First-principles data

HSEsol gives α-AlNaO₂ a calculated band gap of 6.68 eV.